Calculated properties

| Formula | Symmetry | Functional | Electron effective mass [electron masses] |
|---|---|---|---|
| Sn2Ge2STeSe2 | Pm | DFT (LDA) | 0.21 |
| MgZnCd2Te4 | Cm, #8 | rSCAN | 0.12 |
| LuHBr2 | P6_3/mmc, #194 | vdW-DF-C09 | 0.77 |
| Ba2AgAsO6 | I4/m, #87 | DFT-PBEsol | 1.73 |
| Be3MgS2Se2 | R3m, #160 | LAK | 0.41 |
| Zn2CdAl3Bi3Te3 | Cm, #8 | DFT-HSE06 | 0.05 |
| Bi2S2Te | C2/m, #12 | N12 | 0.18 |
| Ba2AuO2Cl | R-3m, #166 | N12 | 0.75 |